## amorphous SiOCN with 11% H (modelled as Si40O40N18C10H14), reaction Si-C + HF → Si-F + H-C of one molecule with one Si-C bond, at one 1.84 Å bond picked for a low transition state, with the attacked Si bonded to 2 O, 1 N and 1 C, and the leaving C to 4 Si at angles of 96°, 103° and 119° to the bond
PBE0-D3(BJ) on r2SCAN+rVV10 geometries results
remark: the same calculation in r2SCAN+rVV10 missed its lab check on reaction energies; the glass is a bond-switching model
reaction energy ΔE referenced to the isolated molecule and the bare glass, negative if favorable: -1.10 eV